Simulation summary

O interstitial at the coincidence-site-lattice interface between tetragonal WSi<sub>2</sub>(110) and N-terminated TiN(111), one solute atom per 0.71 nm², matched at 4:9 surface cells, rotated by 0.2°, TiN strained by 1.2% and 0.4% by r2SCAN (remark: not checked against measurements; an idealized interface, with no sites tried inside the TiN) -> energy to move a solute from an interstitial site in bulk WSi<sub>2</sub> to the WSi<sub>2</sub> fracture surface (negative if bound) -5.95 eV